WCa2O5 [P2_1/c] / r2SCAN / atomization energy per atom with SOC 6.19 eV atom⁻¹
TaTi2La2RbO10 [P4mm] / r2SCAN / atomization energy per atom with SOC 6.73 eV atom⁻¹
IrYF6 [R-3] / r2SCAN / atomization energy per atom with SOC 4.93 eV atom⁻¹
Ca2MgIr2 [Immm] / r2SCAN / atomization energy per atom with SOC 4.15 eV atom⁻¹
TaRb3F7 [Cm] / r2SCAN / atomization energy per atom with SOC 4.62 eV atom⁻¹
AlTaO4 (aluminum tantalate) [P2_1/c] / r2SCAN / atomization energy per atom with SOC 6.89 eV atom⁻¹
HfZnLa2O6 [R-3] / r2SCAN / atomization energy per atom with SOC 6.54 eV atom⁻¹
C4H12FNO4Os [Aem2] / r2SCAN+rVV10 / atomization energy per atom with SOC 4.16 eV atom⁻¹
TaLaCa2O6 [C2/m] / r2SCAN / atomization energy per atom with SOC 6.60 eV atom⁻¹
HfCu2S3 [C2/m] / r2SCAN / atomization energy per atom with SOC 4.78 eV atom⁻¹
WC-type hafnium monosulfide [P-6m2] / r2SCAN / atomization energy per atom with SOC 6.16 eV atom⁻¹
PtNi8B2 [C2/m] / r2SCAN / atomization energy per atom with SOC 5.02 eV atom⁻¹
Y4RhIr3 [P4/mmm] / r2SCAN / atomization energy per atom with SOC 5.95 eV atom⁻¹
PtRb2H2 [R-3m] / r2SCAN+rVV10 / atomization energy per atom with SOC 2.69 eV atom⁻¹
AlZnIrZr [F-43m] / r2SCAN / atomization energy per atom with SOC 4.98 eV atom⁻¹
PtY6O12 [R-3] / r2SCAN / atomization energy per atom with SOC 6.52 eV atom⁻¹